Task: estimate the r2SCAN+U result for Co2MnFe3(PO4)6 (R3).
Answer: average atomic basin volume of cobalt from Bader analysis 9.7 Å^3, average atomic basin volume of manganese from Bader analysis 6.6 Å^3, average atomic basin volume of iron from Bader analysis 7.5 Å^3, average atomic basin volume of phosphorus from Bader analysis 2.8 Å^3 and average atomic basin volume of oxygen from Bader analysis 14.8 Å^3

Task: estimate the r2SCAN meta-GGA result for intermetallic Ba5In5Sn (P-6m2, No. 187).
Answer: average atomic basin volume of barium from Bader analysis 32.6 Å^3, average atomic basin volume of indium from Bader analysis 34.0 Å^3 and average atomic basin volume of tin from Bader analysis 67.7 Å^3